Computed values

DFT-r2SCAN run on HfZrTiGeO₈ [I4̄] finished: reciprocal of the direction-averaged inverse hole effective mass = 2.150 m_0, Hill-averaged shear modulus G_H = 56.45 GPa, Young's modulus (Voigt–Reuss–Hill average) = 156.3 GPa, elastic tensor component C11 = 410.0 GPa, elastic tensor component C12 = 191.3 GPa, elastic tensor component C13 = 130.9 GPa
MACE-MPA-0 (machine-learned potential) run on Al₅NbC₆ [C2/m] finished: V/N = 10 Å3/atom
PET-OMat-S (machine-learned potential) run on HfTaSe₄ [P3̄m1], neutral antisite hafnium on the tantalum sublattice (HfTa), 24-atom cell, from the pure elements (remark: doubtful: it includes the strain energy of another functional's geometry) finished: E_f = -1.7 eV
DFT-PBE run on MgScAlO₄ [R3m], tin on the aluminum site (SnAl), under +0.5% of biaxial strain in the (0001) plane (on the ordered crystal's own axes), 1 in 4 (remark: doubtful) finished: total spin magnetic moment of the cell = 0.123 μB, largest atomic spin magnetic moment = 0.034 μB